Simulation summary

RPBE//r2SCAN+rVV10 run on bare buckled-dimer Si(100), p(2×2) cell, following iodine adsorption to 3.4 × 10¹⁴ cm⁻², reaction I(g) → I(surface), 1.18 nm² cell (remark: r2SCAN+rVV10 missed its lab check on metals) finished: mean reaction energy (from zero up to this coverage) = -2.51 eV
r2SCAN+rVV10 run on initially bare Ge(100), with buckled dimers (p(2×2)), after adsorbing 3.1 S per nm², reaction 1/2 S2(g) → S(surface), 1.28 nm² cell (remark: this method missed its lab check on metals; a rebuilt layer, which a real surface needn't reach) finished: mean reaction energy (from zero up to this coverage) = -1.78 eV, mean reaction energy (from 1.6 per nm² up to this coverage) = -1.83 eV
rev-vdW-DF2//r2SCAN+rVV10 run on initially bare tetragonal SrTiO3(001), SrO-ended, after replacing 7.4 O per nm² by 2 Cl each, reaction O(surface) + Cl2(g) → 2 Cl(surface) + 1/2 O2(g), 1.21 nm² cell (remark: not checked against measurements; a rebuilt layer, which a real surface needn't reach) finished: mean reaction energy (from zero up to this coverage) = -1.21 eV